Computed values

| Formula | Space group | System | Method | Work function [eV] |
|---|---|---|---|---|
| Ta2WS6 | #8 | free-standing 2D crystal, 1-layer slab | PBE+D3(BJ) | 5.87 |
| NiCu2 | Fm-3m | (110) surface, 9.4 Å film | r²SCAN | 4.83 |
| L12 TaCo3 | #221 | (111) facet, thickness t = 4.1 Å | r²SCAN | 4.77 |
| NbWSe4 | #8 | free-standing 2D crystal, 1-layer slab | rev-vdW-DF2 | 5.56 |
| IrCoSi2 | #4 | (001) facet, thickness t = 13.9 Å | GGA-PBE | 4.61 |
| Pt2GeSi | - | (100)-cut slab, ~7 Å thick, indexed on the ordered crystal's axes, outermost Ge replaced by Sn | GGA-PBEsol | 4.75 |
| Zr2Si | #140 | (101) facet, thickness t = 6.2 Å | AM05 | 2.81 |
| CuCrS2 | #160 | (11-20) facet, thickness t = 3.5 Å | GGA-PBEsol | 4.81 |
| NiB | - | (001) film, about 9 Å thick | revPBE | 5.09 |
| Co6MoSi6 | P6/mmm | (10-11) surface, 11.0 Å film | r²SCAN | 5.03 |
| CoAuTl2Al2 | #166 | (11-20) facet, thickness t = 4.2 Å | GGA-PBEsol | 4.06 |
| Ta2TiC3 | #71 | (001) facet, thickness t = 9.4 Å | GGA-PBE | 4.11 |
| MoAl12 | #204 | (001) facet, thickness t = 11.3 Å | rev-vdW-DF2 | 4.20 |
| CoTe | P63/mmc | (10-10) surface, 13.3 Å film | GGA-PBEsol | 4.57 |
| lautite (CuAsS) | - | (010) facet, thickness t = 7.5 Å | GGA-PBEsol | 5.05 |
| NbWS4 | #6 | free-standing 2D crystal, 1-layer slab | PBE+D3(BJ) | 5.90 |